First-principles data

At the SCAN level, zinc-blende GaSb (space group F-43m) (at 2 GPa) (remark: doubtful: it includes the strain energy of another functional's geometry) shows a ΔH relative to R-3m of -359.4 meV per atom.

At the DFT-LDA level, HfTiSe4 (space group P21/c) (at 6 GPa) (remark: doubtful: it includes the strain energy of another functional's geometry) shows a ΔH relative to R-3m of -103.5 meV per atom.

At the r2SCAN+D4 level, ordered Mg₀.₇₅Zn₀.₂₅S (space group P4/mmm, tetragonal) (6 GPa) (remark: doubtful: it includes the strain energy of another functional's geometry) shows a ΔH relative to R-3m of -1.94 meV per atom.

According to PET-OMat-S (machine-learned potential), beta-Sb₂Te₃ (space group C2/m, monoclinic) (2 GPa) (remark: doubtful: it includes the strain energy of another functional's geometry) has a ΔH relative to R-3m of 57.11 meV per atom.